a-Al2O3 on a-SiO2, O vacancy (charge 0; 3.1 Å into the amorphous SiO2 from the interface; nearest its centre are Si at 1.3 Å, Si at 1.4 Å and O at 2.3 Å) in a stack by PBEsol on HSE06 geometries (remark: atoms' shifts narrowly missed their lab check; one small model of the interface) -> defect-induced Si 2p BE shift in the initial-state approximation (one atom, 1.3 Å from the defect center) -0.09 eV, defect-induced Si 2p BE shift in the initial-state approximation (one atom, 1.4 Å from the defect center) -0.16 eV, defect-induced O 1s BE shift in the initial-state approximation (one atom, 2.3 Å from the defect center) 0.07 eV, initial-state ΔBE(O 1s) due to the defect (single atom, lower ΔBE of 2 site types 2.4 Å from defect center) 0.01 eV, change in O 1s binding energy on introducing the defect (initial-state model, 2-atom average for the higher-valued of 2 kinds of site 2.4 Å from the defect centre) 0.11 eV, defect-induced O 1s BE shift in the initial-state approximation (one atom, 2.6 Å from the defect center) 0.00 eV